Calculated properties

compound & symmetry & functional & electronic DOS in a window of about ±0.2 eV centered on the Fermi energy [states/eV per atom] & mean magnitude of the group velocity on the Fermi surface [10⁵ m/s] \\
\hline
intermetallic AgLa$_{2}$Y & P4mm, No. 99 & HISS+SOC & 1.062 & 3.316 \\